Simulation summary

[GGA-PBEsol] orthorhombic Sn2Si2CGe3 [Amm2], +0.5% uniaxial strain along [010]: longest Sn–neighbour distance in the first coordination sphere = 2.531 Å, mean transverse normal strain = -0.207 %
[GGA-PBEsol] monoclinic SnWO5 [Pm], +2.4% uniaxial strain along [100]: longest Sn–neighbour distance in the first coordination sphere = 2.195 Å, mean transverse normal strain = -0.496 %
[rev-vdW-DF2] monoclinic ordered Sn0.25Ge0.75Se [Pm], -0.75% biaxial strain in the (001) plane: longest Sn–neighbour distance in the first coordination sphere = 2.813 Å, strain perpendicular to the (001) plane = 0.294 %
[PBE+D3(BJ)] HfSnS2Se2 [P2/m], +1.5% biaxial strain in the (100) plane: longest Sn–neighbour distance in the first coordination sphere = 2.750 Å, strain perpendicular to the (100) plane = -1.278 %